Relaxed structures from a DFT study of the gas-phase protolysis Al(CH3O)(CH3)2 + CH3OH → Al(CH3O)2(CH3) + CH4

They can include metastable forms and fragments. Learned potentials proposed many of the starting structures.

The reactants' complex (1 Al, 4 C, 13 H and 2 O atoms, singlet), relaxed in ωB97X-D3(BJ):
20
pbc="F F F"
Al 0.421 -0.063 0.107
C 1.67 1.257 0.837
H 1.168 2.005 1.475
H 2.198 1.808 0.039
H 2.451 0.778 1.455
C 1.016 -1.316 -1.283
H 1.438 -0.804 -2.167
H 0.216 -1.989 -1.638
H 1.82 -1.965 -0.892
C -0.728 -0.832 2.587
H -1.717 -0.713 3.066
H -0.036 -0.116 3.072
H -0.371 -1.853 2.819
O -0.828 -0.622 1.204
C -1.421 0.747 -2.164
H -0.56 1.054 -2.771
H -1.65 -0.309 -2.367
H -2.286 1.382 -2.405
O -1.053 0.937 -0.789
H -1.747 0.614 -0.183
